AcLa3Na4Se8 in R-3m, rhombohedral | r²SCAN+rVV10 | closest La–Se contact distance: 3.02 Å | closest Na–Se contact distance: 3.04 Å | closest Ac–Se contact distance: 3.08 Å
Ti4C2AsTe in P-6m2, hexagonal | DFT-r2SCAN | closest Ti–C contact distance: 2.18 Å | closest Ti–As contact distance: 2.61 Å | closest Ti–Te contact distance: 2.81 Å
Zr4CSb2P in P-3m1, trigonal | DFT-r2SCAN | closest Zr–C contact distance: 2.42 Å | closest Zr–P contact distance: 2.56 Å | closest Zr–Sb contact distance: 2.94 Å
AuHgNaS2 in Pccm, orthorhombic | r²SCAN+rVV10 | closest Au–S contact distance: 2.31 Å | closest Hg–S contact distance: 2.61 Å | closest Na–S contact distance: 2.84 Å
Mo8VNb3 in Immm, orthorhombic | DFT-r2SCAN | nearest-neighbour Mo–Mo distance: 2.69 Å | closest Nb–Mo contact distance: 2.73 Å | closest V–Mo contact distance: 2.74 Å
Pt8NiCa3 in R-3m, rhombohedral | DFT-r2SCAN | closest Ni–Pt contact distance: 2.57 Å | nearest-neighbour Pt–Pt distance: 2.68 Å | closest Ca–Pt contact distance: 3.02 Å
CsLiSO3·2H2O in Cm, monoclinic | DFT-r2SCAN | closest H–O contact distance: 0.98 Å | closest S–O contact distance: 1.53 Å | closest Li–O contact distance: 1.93 Å | closest Cs–O contact distance: 3.09 Å
OsCa3NaO6 in R-3c, rhombohedral | DFT-r2SCAN | closest Os–O contact distance: 1.97 Å | closest Na–O contact distance: 2.33 Å | closest Ca–O contact distance: 2.37 Å
Zn7La in Immm, orthorhombic | DFT-r2SCAN | nearest-neighbour Zn–Zn distance: 2.43 Å | closest La–Zn contact distance: 3.18 Å
SrCoIrSi2 in I-4m2 | DFT-r2SCAN | closest Co–Si contact distance: 2.33 Å | closest Ir–Si contact distance: 2.33 Å | closest Sr–Si contact distance: 3.21 Å
EuCs2P4O12 in I-4, tetragonal | DFT-r2SCAN | closest P–O contact distance: 1.48 Å | closest Eu–O contact distance: 2.61 Å | closest Cs–O contact distance: 3.00 Å
Y2PdCuGa4 in Amm2 | DFT-r2SCAN | nearest-neighbour Ga–Ga distance: 2.53 Å | closest Cu–Ga contact distance: 2.59 Å | closest Pd–Ga contact distance: 2.64 Å | closest Y–Pd contact distance: 2.91 Å | closest Y–Cu contact distance: 2.93 Å
Li2Ti2O5 in C2/m | DFT-r2SCAN | closest Ti–O contact distance: 1.74 Å | closest Li–O contact distance: 1.94 Å
P2Br4 in P-1, triclinic | r²SCAN+rVV10 | closest P–Br contact distance: 2.25 Å
BiNa2CsCl6 in R3, rhombohedral | r²SCAN+rVV10 | closest Bi–Cl contact distance: 2.69 Å | closest Na–Cl contact distance: 2.73 Å | closest Cs–Cl contact distance: 3.34 Å
W3NbTe6Se2 in Pmm2, orthorhombic | r²SCAN+rVV10 | closest Nb–Se contact distance: 2.56 Å | closest W–Se contact distance: 2.57 Å | closest W–Te contact distance: 2.72 Å
Cu3HfSi2 in C2/m, monoclinic | DFT-r2SCAN | nearest-neighbour Si–Si distance: 2.24 Å | closest Cu–Si contact distance: 2.26 Å | closest Hf–Si contact distance: 2.76 Å
LaB2O4F in Pbca, orthorhombic | DFT-r2SCAN | closest B–O contact distance: 1.32 Å | closest La–F contact distance: 2.38 Å
Ce3Si2S8Br in C2/c, monoclinic | DFT-r2SCAN | closest Si–S contact distance: 2.11 Å | closest Ce–S contact distance: 2.91 Å | closest Ce–Br contact distance: 3.08 Å
C14H8N2S2 in P2_1/c, monoclinic | r²SCAN+rVV10 | closest C–H contact distance: 1.08 Å | closest C–N contact distance: 1.30 Å | nearest-neighbour C–C distance: 1.38 Å | closest C–S contact distance: 1.73 Å
Sn2Ag14Se9 in P-1, triclinic | DFT-r2SCAN | closest Ag–Se contact distance: 2.59 Å | closest Sn–Se contact distance: 2.71 Å
MnCa2O4 in Pbam, orthorhombic | r²SCAN+U | closest Mn–O contact distance: 1.87 Å | closest Ca–O contact distance: 2.28 Å
CuNi6Fe3 in P2_1/m, monoclinic | DFT-r2SCAN | closest Fe–Ni contact distance: 2.38 Å | nearest-neighbour Ni–Ni distance: 2.45 Å | closest Ni–Cu contact distance: 2.47 Å
Cr2Li3Na3F12 garnet | r²SCAN+U | closest Li–F contact distance: 1.84 Å | closest Cr–F contact distance: 1.92 Å | closest Na–F contact distance: 2.37 Å